Computed values

formula; symmetry; case; functional; remark; result
monoclinic Mg4WTe3O16; C2, #5; -3% (001) biaxial strain; PBEsol; -; "hole eff. mass (directional harmonic avg.) 4.736 m0; E_strained − E_unstrained 18.14 meV per atom; direction-averaged in-plane stress σ_ip (positive for tension) -8.907 GPa"
C5FeO5; C2/c; at 3 GPa; HSE06+D3; doubtful; hole eff. mass (directional harmonic avg.) 5.067 m0
orthorhombic CrFCl2; Immm, #71; -; vdW-DF-C09; -; "hole eff. mass (directional harmonic avg.) 2.698 m0; Hill shear modulus 31.73 GPa; Hill-averaged Young's modulus 77.98 GPa; maximum spin magnetic moment on a single atom 2.854 Bohr magnetons; Poisson's ratio (Hill) 0.229"
alpha-oxygen; -; at a pressure of 3 GPa; rVV10; doubtful; hole eff. mass (directional harmonic avg.) 3.311 m0
orthorhombic fluorine (F); Fmmm, #69; at a pressure of 6 GPa; r²SCAN+rVV10; doubtful; hole eff. mass (directional harmonic avg.) 2.476 m0
tetragonal Sc2VPO8; I-4m2, #119; -; AM05; -; hole eff. mass (directional harmonic avg.) 4.275 m0
Ga5Al3Se7S; P3m1; at 0.5 GPa; r2SCAN; -; hole eff. mass (directional harmonic avg.) 0.630 m0
orthorhombic TlVF8 (thallium vanadium fluoride); Amm2, #38; -; HSE06; doubtful; hole eff. mass (directional harmonic avg.) 0.835 m0
tetragonal Sr2HfTiO6 (strontium hafnium titanium oxide); I4/m, #87; -; r2SCAN; doubtful; hole eff. mass (directional harmonic avg.) 1.753 m0
orthorhombic silver dicyanamide (AgC2N3); Cmcm, #63; +1% strain applied along the [001] axis; TASK; doubtful; hole eff. mass (directional harmonic avg.) 1.052 m0
Al2SeSCl2; Pm; -1.2% uniaxial strain along [010]; rev-vdW-DF2; -; "hole eff. mass (directional harmonic avg.) 0.744 m0; median optical transition energy 7.126 eV"
rhombohedral TiSn3S7Se; R3m, #160; -1% strain applied along the [0001] axis; HSE06; doubtful; hole eff. mass (directional harmonic avg.) 0.958 m0
orthorhombic InGa5P6 (indium gallium phosphide); Pmm2, #25; +1.5% [100]/[010] shear strain; LDA; -; hole eff. mass (directional harmonic avg.) 0.201 m0
monoclinic BaAgN (barium silver nitride); C2/c, #15; -; PBEsol; doubtful: the gap is so narrow that the bands may be inverted; hole eff. mass (directional harmonic avg.) 0.586 m0
orthorhombic carbon disulfide (CS2); Cmce, #64; at a pressure of 3 GPa; PBEsol+D3; -; hole eff. mass (directional harmonic avg.) 0.783 m0
K2Ti4O9; C2/m; at 8 GPa; r2SCAN; -; hole eff. mass (directional harmonic avg.) 5.476 m0